{"formula": "O at an interstitial site in amorphous In-Ga-Zn oxide (In:Ga:Zn = 3:2:1 at. ratio)", "case": "at a site where it rests at charge 0 as a peroxide ion, with O bonded to Ga at 1.97 Å, Ga at 2.02 Å, Zn at 2.15 Å, and O bonded to In at 2.18 Å, Zn at 2.24 Å", "xc": "DFT-r2SCAN", "remark": "a learned potential made the glass; not checked against measurements, and a related check on crystals missed; one site in one model", "transition level (2−/0) above E_v [eV]": 0.89}
{"formula": "BHBr2* dissociation to BHBr* + Br* at the (111) surface of molybdenum", "xc": "rev-vdW-DF2", "remark": "this method missed its lab check; a reactant or product has no intact minimum; further bonds break past the saddle", "barrier height from the adsorbed reactant to the transition state [eV]": 0.05, "E_TS relative to the gas-phase reactant [eV]": -2.85}
{"formula": "vacancy of Pd in free-standing monolayer PdSe2 (pentagonal)", "xc": "dielectric-dependent range-separated hybrid r²SCAN", "remark": "a charge is only barely stable", "preferred charge state when the Fermi level lies at the middle of the band gap [e]": 0.00, "most positive thermodynamically stable charge [e]": 1, "minimum stable charge state [e]": -2}
{"formula": "polar orthorhombic (Pca21) Hf0.5Zr0.5O2 with Ge on 6.25% of the cation sites", "case": "(111) film at +2% biaxial strain, one quasi-random Hf15Zr15Ge2O64 cell, uniform polarization reversal with the polar and spacer layers swapping roles", "xc": "DFT-r2SCAN", "remark": "not checked against measurements", "energy difference between the reversed and initial states at fixed dopant positions [meV per formula unit]": 0.6, "P_s along c (ΔP/2) [μC cm⁻²]": 32.6}